First-principles data

| crystal | symmetry | system | functional | calculated direct band gap [eV] | total energy per atom referenced to zero strain [meV per atom] | average in-plane normal stress (+ tensile, − compressive) [GPa] |
|---|---|---|---|---|---|---|
| LiLuNiSn | F-43m | +2% biaxial strain in the (001) plane, other dimensions held | hybrid DFT (HSE06) | 0.991 | 8.497 | 3.880 |